Formula	Symmetry	Case	Theory	Remark	Result	experiment
tetragonal TbCo2Ge2	No. 139	-	DFT-r2SCAN	4f moments left out	largest local moment 0.94 Bohr magnetons; magnetisation μ_0M 0.00 T; Fermi-level spin polarization magnitude 0.0 %; min(E_non-FM) − E_FM -34 meV per magnetic atom	-
KNO2	Imm2	-	r²SCAN+rVV10	-	formation energy from the elements -1.0 eV atom⁻¹	KNO2 (rhombic): formation enthalpy = -88.39 kcal/mol (298 K)
cubic TiPtSb	No. 216	-	r²SCAN+rVV10	-	largest local moment 0.85 Bohr magnetons; magnetisation μ_0M 0.19 T; Fermi-level spin polarization magnitude 98 %; min(E_non-FM) − E_FM 43 meV per magnetic atom	-
tetragonal LuCo2Si2	No. 139	-	DFT-r2SCAN	-	V/N 14 Å³/atom	-
tetragonal LiLaSb2	No. 129	-	r²SCAN+rVV10	-	density ρ 6.08 g/cm^3; ΔE vs. competing phases -33 meV per atom; cohesion energy 3.91 eV atom⁻¹; DOS at the Fermi level 0.19 per eV per atom	-
monoclinic Tl2CdO2Cl4	No. 12	-	DFT-r2SCAN	-	electronic contribution to the dielectric constant from r2SCAN 4.11	-
ThHfTe2F4	P4mm	-	r²SCAN+D4	-	formation energy from the elements -3.1 eV atom⁻¹	-
Pd2Sb	P-62m	-	DFT-r2SCAN	-	formation energy from the elements -0.4 eV atom⁻¹	-
germanium in Al43In5N48	-	-	HSE (32% exact exchange)	-	excess energy over the unstrained binary constituents 57 meV per cation	-
EuSn2Sb2	P-3m1	face: (0 0 1)	a learned potential, on slabs that it relaxed and DFT didn't	-	mean surface energy γ of the equilibrium morphology (slabs relaxed by ML force field, not by DFT) 0.36 J m-2; percentage area of the dominant form in the equilibrium habit, from slabs optimised with a machine-learned interatomic potential and not DFT 52 %; flatness of the Wulff polyhedron based on surface slabs relaxed only with a machine-learned force field 2.46; Wulff shape elongation (MLIP-relaxed slabs, no DFT relaxation) 1; Wulff shape sphericity (MLIP-relaxed slabs, no DFT relaxation) 0.76; proportion of the equilibrium habit covered by {001} faces, based on MLP-relaxed slabs without DFT re-relaxation 52 %	-
SiO2 with the CAN topology at 348 K and 6 bar	-	-	PBE-D3(BJ)	-	energy relative to quartz 10.4 kJ/mol per T	-
hexagonal CeAsH	No. 194	-	r²SCAN+rVV10	-	density ρ 6.98 g/cm^3; ΔE vs. competing phases 33 meV per atom; cohesion energy 4.36 eV atom⁻¹	-